Computed values

| Compound | Space group | Theory | Remark | ΔE_f [eV/atom] |
|---|---|---|---|---|
| BaCuSn3 | I4mm | LDA | doubtful: it includes the strain energy of another functional's geometry | -0.4 |
| Fe₈B₃C | P422 | MACE-MPA-0 (machine-learned potential) | - | -0.1 |